We ran GGA-PBEsol on In2Al3N5 (R3m) (at 15 GPa) and found that its theoretical electronic band gap is 1.1 eV.
When tetragonal NaCaP (P4/nmm) is calculated with HSE, the formation enthalpy is -0.8 eV per atom.